polar orthorhombic HfO2 (space group Pca21), Ti_Hf–C_O, charge -1, spin 1/2, on the O site with 3 Hf at a mean 2.10 Å, about C1 symmetry, nucleus: Ti with 1 C at 1.89 Å and 6 O at 2.07 to 2.38 Å, part of the defect, 1.89 Å from the atom with the most spin by HSE06 hybrid DFT (remark: transition-metal guests' couplings missed their lab check; this charge is never the stable one; the electron may be partly the host's own; the orbital term is left out, and may be large) → ⁴⁷Ti anisotropic hyperfine coupling b (A∥ = a + 2b) 2.36 MHz
CF4 on Pt(111) by r2SCAN+rVV10//rev-vdW-DF2 (remark: the same calculation in rev-vdW-DF2 missed its lab check) → adsorption energy E_ads (negative = bound) -0.26 eV, ΔE_form with HF, CH4 and H2 gases as the energy reference 2.27 eV
the reaction AlH3(N(CH3)3)* → AlH3* + N(CH3)3* on Rh(111) precovered with 1.9 acac per nm², 1.57 nm² cell, acac: acetylacetonate by harmonic transition-state theory on optB88-vdW//rev-vdW-DF2 (remark: the same calculation in rev-vdW-DF2 missed its lab check on clean surfaces' barriers; the barrier may be too high, as the path starts above the reactants' lowest state; only an estimate, as no saddle converged; may be too fast, as any rise to the separated fragments isn't counted) → log₁₀ of the reaction probability per gas-surface collision at 300 °C, without blocking by the layer 0.0
polar orthorhombic (Pca21) Hf0.5Zr0.5O2 with Y on 6.25% of the cation sites and Ta on 6.25% of the cation sites, in-plane lattice fixed to the polar phase's (001) plane at +2% biaxial strain, most stable orientation of this phase, one Hf14Zr14Y2Ta2O64 special quasirandom structure by r2SCAN+rVV10 → average QTAIM atomic charge of Y 2.25 e, average QTAIM atomic charge of Hf 2.73 e, average QTAIM atomic charge of Zr 2.69 e, average QTAIM atomic charge of Ta 3.03 e, average QTAIM atomic charge of O -1.35 e
α-Al2O3 (space group R-3c), Zn_Al–Y_Al, charge +1, spin 1, about C1 symmetry, nucleus: O with 4 Al at 1.88 to 2.04 Å, 2.45 Å from the atom with the most spin by HSE06 hybrid DFT → ¹⁷O principal hyperfine coupling constant (smallest in magnitude) 1.75 MHz, ¹⁷O principal hyperfine coupling constant (middle by magnitude) 1.85 MHz, ¹⁷O HFC principal value A_ii (greatest in magnitude) -36.8 MHz, core-polarization contribution to the ¹⁷O isotropic hyperfine coupling constant 10.7 MHz
regular Si–Si bond with 2 extra F near the interface of SiO2 on Si0.75Ge0.25(001) strained to the silicon lattice, distance from interface 1 into the Si0.75Ge0.25: 1.5 Å by HSE06 hybrid DFT (remark: one site in one model; a metastable level; includes a wider rearrangement of the stack; this method missed its lab check) → Fermi level position above the Si0.75Ge0.25 VBM where the stable charge state changes between +2 and +1 0.00 eV
aqueous [Pt(C2H8N2)(OH)(H2O)]⁺, square planar, singlet, ligand bound by 2 amine N; ligand, in any protonation state: ethylenediamine by ωB97M-V/SMD//B3LYP-D4 with 12 explicit outer waters → total charge on the outer waters from IAO population analysis 0.12 e
wurtzite GaN, O_N–Li_Ga, charge +1, spin 1, about C1 symmetry, nucleus: Ga with 4 N at 1.92 to 1.95 Å, 1.95 Å from the atom with the most spin by HSE06 hybrid DFT (remark: the isotropic part lacks core polarization) → gallium-69 hyperfine parameter along the principal axis of weakest coupling -50.6 MHz, intermediate-magnitude principal value of the ⁶⁹Ga hyperfine tensor -52.5 MHz, largest-magnitude principal value of the ⁶⁹Ga hyperfine tensor -52.9 MHz
Ge(100)-(2×1), with one I on each dimer atom, etch step (*Ge)2(*GeI)GeI + HI(g) → (*Ge)(*GeI)GeI2 + *GeH (HI breaking the Ge-Ge back bond), 1.28 nm² cell by transition-state theory on RPBE//r2SCAN+rVV10 (remark: r2SCAN+rVV10 missed its lab check on barriers; a higher saddle may lie on the way; a lower path may exist) → log10 of the forward rate per vacant site (s⁻¹) from the gas at a reactant partial pressure of 1 Torr and 25 °C -47.3, log10 of the forward rate per vacant site (s⁻¹) from the gas at a reactant partial pressure of 1 Torr and 250 °C -25.7, log10 of the forward rate per vacant site (s⁻¹) from the gas at a reactant partial pressure of 1 Torr and 600 °C -14.1
ZrSiO4 (space group I41/amd), N on O's site next to P on Si's site, charge -1, spin 1/2, about C1 symmetry, nucleus: O with 1 Si at 1.61 Å and 2 Zr at 2.19 to 2.20 Å, 2.2 Å from the atom with the most spin by PBEsol on HSE06 geometries (remark: this charge is never the stable one; the sign means little, as η is near 1) → C_Q(¹⁷O) -2.45 MHz
the aqueous reaction H2O2 + Al(NH2)2(NH3)(NHAl(NH2)2(NH3)) → Al(NH2)2(NH3)(OOH) + Al(NH2)3(NH3), undissociated molecules at 1 mol/L in pure water, no explicit solvent by ωB97M-V/C-PCM//B3LYP-D4 (remark: checked against only a few measurements) → Δ_rG(25 °C) -46.5 kJ mol⁻¹
amorphous SiO2 with 4.1 OH per nm², band of the bend of OH bonded to Si (mixed with the motion of the slab's own bonds; the higher in wavenumber of 2 such; one mode per cell) at the reacting site before the step O-H* + SiCl4 → O-SiCl3* + HCl, 1.5 nm² cell by DFT (PBEsol) (remark: not checked against measurements; one small patch, and a learned potential made the glass; less sure, as it couples to atoms that were held; rough, from few k-points) → I_IR per cell (in-plane, x + y) 280 km/mol
gaseous In(OSiH3), name: (siloxo)indium by binary-encounter-Bethe (BEB) theory on G0W0 levels//ωB97X-D3(BJ) (remark: not checked against measurements) → total ionisation cross section σ_ion for 10 eV electrons 0.0259 Å², total ionisation cross section σ_ion for 12 eV electrons 0.651 Å², total ionisation cross section σ_ion for 15 eV electrons 2.09 Å², total ionisation cross section σ_ion for 20 eV electrons 4.45 Å², total ionisation cross section σ_ion for 30 eV electrons 7.52 Å², total ionisation cross section σ_ion for 50 eV electrons 10.1 Å²
(0001) surface of ruthenium with every fcc hollow occupied by one hydrogen atom, C atom (in C12H31MoN4, which has no bond to the surface; bonded to 3 H and N; C-N 1.45 Å) of reacted Mo(NtBu)2(NMe2)2 (turned into C12H31MoN4 (with H from the slab, with no bond to the surface)), 0.63 nm⁻² coverage by r2SCAN on r2SCAN+rVV10 geometries (remark: other products may be lower) → Q_Bader of C (ground state) 0.31 e
thermal ALD of MoSi2 by sequential MoF6 and then Si3H8 exposures on Mo/Si-terminated tetragonal-phase MoSi2(110), doses: 10 Pa for 2 s then 100 Pa for 10 s, with 5 s purges by a mean-field microkinetic model on optB88-vdW//rev-vdW-DF2 (worse than guessing on published processes) (remark: this model missed its lab check; some by-products' volatility is assumed; saturation is unsure, as dense layers rebuild the surface; self-limited growth; the amount may depend on the film's assumed reach) → net Mo GPC at 100 °C 2.7 atoms/nm², net Si GPC at 100 °C 5.4 atoms/nm², net Mo GPC at 200 °C 1.9 atoms/nm², net Si GPC at 200 °C 3.7 atoms/nm², net Mo GPC at 300 °C 3.0 atoms/nm², net Si GPC at 300 °C 6.0 atoms/nm²
a-InZnO (In:Zn = 1:1), O atom (bonded to 3 In and 1 Zn; 2.81 Å from the defect) at an O vacancy holding one H (charge +1; as H on metal; the missing O was bonded to 1 In and 3 Zn; nearest metals In at 1.8 Å, Zn at 2.1 Å, Zn at 2.3 Å, Zn at 3.1 Å and Zn at 3.3 Å) by LAK on r2SCAN geometries (remark: such values missed their lab check; a learned potential made the glass; includes a lasting rearrangement of the glass) → ¹⁷O quadrupole coupling C_Q (eQV_zz/h) 2.37 MHz
amorphous HfO2 with one added Sn atom, total charge +1, E_F halfway between the band edges, sample mean over cells with the metal at each cell's lowest-energy site by PBEsol on r2SCAN geometries (remark: not checked against measurements; a learned potential made the glass; an electronic state is unsure; the glass settled further in some cells) → E_sol (ref. bulk Sn) 1.34 eV, solution energy relative to an isolated Sn atom -2.23 eV
near-interface In dangling bond back-bonded to two As and two O atoms at Al2O3 on In-terminated InAs(001), 1.0 Å into the InAs from interface 1, the upper cation-terminated (001) face of InAs against Al2O3, total charge +1, reaction: In-H + H on an anion → bare In + H2 by HISS + transition-state theory with a kT/h prefactor (remark: one path at one site in one model; may include a change elsewhere in the stack; not checked against measurements) → log10 k_r (s⁻¹, ZPE-corrected, T = 125 °C) 1.2, log10 k_r (s⁻¹, ZPE-corrected, T = 400 °C) 6.2
H-covered diamond (111) surface, reaction Cl(g) + H* → HCl(g) (abstraction by a radical) at a surface C atom, 0.88 nm² surface cell by r2SCAN+rVV10 → change in zero-point energy on adsorption, before reaction 0.01 eV, zero-point energy correction to the reaction energy from the separated reactants to the separated products -0.16 eV
interstitial oxygen near the interface between amorphous HfO2 and the underlying amorphous SiO2, in amorphous HfO2, 2.1 Å from interface 2, coordinated by 1 Hf and 1 Si in charge state 0 and by 2 Hf and 1 Si in charge state -2 by HSE06 hybrid DFT (remark: one site in one model; its depth differs with its charge; this method missed its lab check) → isotropic O-17 hyperfine coupling constant of the atom with the largest spin density, charge state -1 -55.2 MHz
Si(100)-(2×1), with one H on each dimer atom, etch step (*Si)2(*SiH)Si• + HBr(g) → (*Si)2(*SiH)SiBr + H(g) (the dangling bond taking Br from HBr), 1.18 nm² cell by transition-state theory on HSE06-D3(BJ)//r2SCAN+rVV10 with a CCSD(T) cluster correction (remark: this method missed its lab check on barriers; semilocal DFT tends to lower or remove radicals' barriers) → log10 of the forward rate per vacant site (s⁻¹) from the gas at a reactant partial pressure of 1 Torr and 25 °C -3.1, log10 of the forward rate per vacant site (s⁻¹) from the gas at a reactant partial pressure of 1 Torr and 250 °C 0.0, log10 of the forward rate per vacant site (s⁻¹) from the gas at a reactant partial pressure of 1 Torr and 600 °C 1.9, base-10 logarithm of the first-order rate constant in s⁻¹ for reaction of the adsorbed reactant at 25 °C 4.3, base-10 logarithm of the first-order rate constant in s⁻¹ for reaction of the adsorbed reactant at 250 °C 8.4
a-InZnO (In:Zn = 2:1), In atom (bonded to 6 O; 2.87 Å from the defect) at an O vacancy with one H 3.1 Å away (charge -1; as H on metal; the missing O was bonded to 3 In; the metals nearest to the vacant site are In at 1.5 Å, In at 2.1 Å, In at 2.4 Å, Zn at 2.4 Å and In at 3.6 Å) by LAK on r2SCAN geometries (remark: such values missed their lab check, which had only other elements; a learned potential made the glass; it may ionize in a larger cell; metals trap two of the electrons, and in HSE06 such forms are almost never as stable as charge +1; includes a lasting rearrangement of the glass) → ¹¹⁵In quadrupolar coupling constant C_Q -146 MHz
monoclinic ZrO2 (space group P21/c), F on O's site, threefold O site, charge +1, no free-carrier scattering, 1e20 defects/cm³ by HSE06 (partly with r2SCAN force constants) + T-matrix and Boltzmann transport (remark: the same calculation in r2SCAN missed its lab check on dopants that give free carriers; the defect's scattering is probably a little low; the host's anharmonic force constants fit less well than usual) → ⟨τ_ph-def⁻¹⟩ at 1.5 THz (IFC perturbation only) 0.19 ns⁻¹, ⟨τ_ph-def⁻¹⟩ at 2 THz (IFC perturbation only) 0.60 ns⁻¹, ⟨τ_ph-def⁻¹⟩ at 3 THz (IFC perturbation only) 4.2 ns⁻¹, ⟨τ_ph-def⁻¹⟩ at 4 THz (IFC perturbation only) 19 ns⁻¹
amorphous WO3, reaction W-O + NH3 → W-NH2 + H-O of one molecule with one W-O bond, at one 1.69 Å bond picked as typical, with the attacked W bonded to 6 O, and the leaving O to 1 W, at the transition state by r2SCAN+rVV10 (remark: a learned potential made the glass; its cells are open ones, with large voids; the attacked bond doesn't fully break) → imaginary frequency (rest of the glass fixed) 1039 cm-1, separation between the W under attack and the departing O 1.84 angstrom, W–N_mol distance at the attacked W 2.15 angstrom, distance d(N–H) between the molecule's N and the H being transferred 1.43 angstrom, distance d(O–H) between the leaving and transferred atoms 1.11 angstrom